DFT results

According to RPBE//rev-vdW-DF2, CH adsorbed on Ir(111) precovered with 5.8 N per nm² (1.03 nm² cell) (remark: the same calculation in rev-vdW-DF2 missed its lab check on clean surfaces) has a formation energy referenced to gas-phase CH4 and H2 of 1.57 eV and a weakening of adsorption relative to the clean surface (positive if weaker) of 0.75 eV.
At the optB88-vdW//rev-vdW-DF2 level, CHCHCCHCHCHCCH adsorbed on the Rh (100) facet (remark: the same calculation in rev-vdW-DF2 missed its lab check) shows a formation energy referenced to gas-phase CH4 and H2 of 6.24 eV.
According to rev-vdW-DF2, SiH3SiH2 on the (0001) face of ruthenium precovered by N,N′-dimethylacetamidinate at 3.1 per nm² (1.59 nm² cell, Me-amd: N,N'-dimethylacetamidinate) (remark: this method missed its lab check on clean surfaces; an adsorbate has partly split) has a formation energy referenced to gas-phase SiH4 and H2 of -3.12 eV.